First-principles data

We ran MGGAC on CO2 (space group P42/mnm) (pressurized to 2 GPa) (remark: doubtful) and found that its harmonic average of the effective mass of holes over crystal directions is 2.671 m_0.
We ran LDA on ordered Sn1.5SiGe0.5N4 (space group Cm) (pressurized to 2.5 GPa) and found that its harmonic average of the effective mass of holes over crystal directions is 0.709 m_0.